DFT results

compound  symmetry  theory  theoretical energy band gap [eV]
Ba2SrO3  Immm  G0W0 with spin-orbit coupling  4.12
Rb$_2$GeSbS$_4$I  #4  hybrid DFT (HSE06)  2.72
BaHfInP3  Cmcm  hybrid DFT (HSE06)  0.24
PbCdTe$_2$  #122  hybrid DFT (HSE06)  1.64